DFT results

Calculations on chlorargyrite (AgCl) with HSE06+D3 yield a unit-cell edge length a of 5.491 Å. Experiment gives it a = 5.558 Å (rock salt).